formula	space group	case	theory	remark	result
orthorhombic ruthenium diboride	-	O incorporated on the B sublattice, 1 in 16	DFT-r2SCAN	-	electronic DOS in a window of about ±0.4 eV centered on the Fermi energy 0.225 states/eV per atom
Ba8Pd3Cu	R-3m	neutral Pd vacancy, 24-atom cell	DFT-r2SCAN	-	electronic DOS in a window of about ±0.4 eV centered on the Fermi energy 0.855 states/eV per atom
Y2Pt4InGa3	P-4m2	neutral In on the Pt site (site 2 of 3), 30-atom cell	DFT-HSE06	-	electronic DOS in a window of about ±0.4 eV centered on the Fermi energy 0.440 states/eV per atom
Ti2NbMo3N6	R3	C substituting for N (site 1 of 2), 1 in 24	DFT-HSE06	-	electronic DOS in a window of about ±0.4 eV centered on the Fermi energy 0.261 states/eV per atom
NbVF6	Fm-3m	-	DFT-PBEsol	not the ground state	electronic DOS in a window of about ±0.4 eV centered on the Fermi energy 0.695 states/eV per atom; spin polarization near the Fermi level -36.10 %; largest on-site spin moment 2.052 μ_B
In7As2Sb5	C2/m	Ge incorporated on the As sublattice, 1 in 6	DFT-r2SCAN	-	electronic DOS in a window of about ±0.4 eV centered on the Fermi energy 0.517 states/eV per atom
TiTaCo2	P4/mmm	neutral Co vacancy, 32-atom cell	DFT-PBEsol	-	electronic DOS in a window of about ±0.4 eV centered on the Fermi energy 0.870 states/eV per atom
Ni6Cu5Al	Immm	-	DFT-HSE06	-	electronic DOS in a window of about ±0.4 eV centered on the Fermi energy 0.444 states/eV per atom
ScPd	Pm-3m	Cd substituting for Pd, 1 in 16	rMS-RPBEl	-	electronic DOS in a window of about ±0.4 eV centered on the Fermi energy 0.643 states/eV per atom
Mo2Ir3Co3	Pm	neutral Co-on-Ir antisite (site 1 of 3), 32-atom cell	DFT-PBEsol	-	electronic DOS in a window of about ±0.4 eV centered on the Fermi energy 0.841 states/eV per atom; spin polarization near the Fermi level 3.07 %; net magnetic moment of the simulation cell (spin only) 5.037 μ_B; largest on-site spin moment 0.723 μ_B
HfTiNi4	F-43m	Cu substituting for Ni, 1 in 16	DFT-HSE06	-	electronic DOS in a window of about ±0.4 eV centered on the Fermi energy 0.512 states/eV per atom
Hf6PdAs2	P31m	Y incorporated on the Hf sublattice (4-fold site), 1 in 18	DFT-r2SCAN	-	electronic DOS in a window of about ±0.4 eV centered on the Fermi energy 0.566 states/eV per atom
La2CoPdC	P4/mmm	neutral La vacancy, 30-atom cell	DFT-PBEsol	-	electronic DOS in a window of about ±0.4 eV centered on the Fermi energy 0.560 states/eV per atom
WCr3	Fm-3m	neutral O interstitial, 32-atom cell	BEEF-vdW	doubtful	electronic DOS in a window of about ±0.4 eV centered on the Fermi energy 0.833 states/eV per atom
Hf3Rh2CuGaAl2	Cm	Sn substituting for Al, 1 in 6	DFT-r2SCAN	doubtful: the average over energy may be far from the value at the Fermi level itself, and can even change the other way	electronic DOS in a window of about ±0.4 eV centered on the Fermi energy 0.316 states/eV per atom
SbAs2Se6	C2/c	Sn substituting for As, 1 in 8	DFT (LDA)	-	electronic DOS in a window of about ±0.4 eV centered on the Fermi energy 0.284 states/eV per atom
Y4BiAs2Se	P2/m	neutral As vacancy (site 1 of 2), 32-atom cell	DFT-HSE06	-	electronic DOS in a window of about ±0.4 eV centered on the Fermi energy 0.271 states/eV per atom
NbMo4Pt2Cu	P-4m2	-	rev-vdW-DF2	-	electronic DOS in a window of about ±0.4 eV centered on the Fermi energy 0.768 states/eV per atom
LaGa2Al2	I4/mmm	-	PBEsol+D3	-	electronic DOS in a window of about ±0.4 eV centered on the Fermi energy 0.412 states/eV per atom
V2Pt2SSe7	Pm	neutral Se vacancy (site 1 of 7), 24-atom cell	r²SCAN+D3(BJ)	-	electronic DOS in a window of about ±0.4 eV centered on the Fermi energy 0.338 states/eV per atom; spin polarization near the Fermi level 40.61 %; net magnetic moment of the simulation cell (spin only) 3.663 μ_B; largest on-site spin moment 1.271 μ_B
CuAl2-type iron distannide	-	Re incorporated on the Sn sublattice, 1 in 16	TASK	not the ground state	electronic DOS in a window of about ±0.4 eV centered on the Fermi energy 0.524 states/eV per atom; spin polarization near the Fermi level -33.58 %; net magnetic moment of the simulation cell (spin only) 18.84 μ_B; largest on-site spin moment 2.557 μ_B
Ti4MoC4N	R-3m	S incorporated on the N sublattice, 1 in 4	DFT-r2SCAN	-	electronic DOS in a window of about ±0.4 eV centered on the Fermi energy 0.363 states/eV per atom
anti-rutile dititanium nitride	-	Ta incorporated on the Ti sublattice, 1 in 16	DFT-r2SCAN	-	electronic DOS in a window of about ±0.4 eV centered on the Fermi energy 0.459 states/eV per atom
Ta3NbW4	Pmmm	Sc incorporated on the Ta sublattice (site 1 of 2), 8.33% Sc	DFT-HSE06	-	electronic DOS in a window of about ±0.4 eV centered on the Fermi energy 0.672 states/eV per atom
Co4Pt3Pd	P4/mmm	-	DFT-r2SCAN	-	electronic DOS in a window of about ±0.4 eV centered on the Fermi energy 0.846 states/eV per atom; spin polarization near the Fermi level -64.93 %; largest on-site spin moment 2.171 μ_B
TiIr2RhAl4	R-3m	-	DFT-r2SCAN	not the ground state	electronic DOS in a window of about ±0.4 eV centered on the Fermi energy 0.449 states/eV per atom; spin polarization near the Fermi level 58.30 %; largest on-site spin moment 1.179 μ_B
TiIrPdCu	F-43m	-	DFT-PBEsol	-	electronic DOS in a window of about ±0.4 eV centered on the Fermi energy 0.389 states/eV per atom
NbPd3Zn2	P4/mmm	Ti incorporated on the Nb sublattice, 1 in 4	r²SCAN+SOC	-	electronic DOS in a window of about ±0.4 eV centered on the Fermi energy 0.412 states/eV per atom
V11Cr	Cmmm	-	DFT (LDA)	-	electronic DOS in a window of about ±0.4 eV centered on the Fermi energy 1.555 states/eV per atom
TaIrCoAl	P4mm	neutral Al-on-Ta antisite, 32-atom cell	DFT-r2SCAN	-	electronic DOS in a window of about ±0.4 eV centered on the Fermi energy 0.586 states/eV per atom
D019 Ni3Sn	-	Sb incorporated on the Sn sublattice, 1 in 6	DFT-r2SCAN	-	electronic DOS in a window of about ±0.4 eV centered on the Fermi energy 0.780 states/eV per atom
La3Zn8GaIn3	P-1	middle pair	DFT (LDA)	-	electronic DOS in a window of about ±0.4 eV centered on the Fermi energy 0.412 states/eV per atom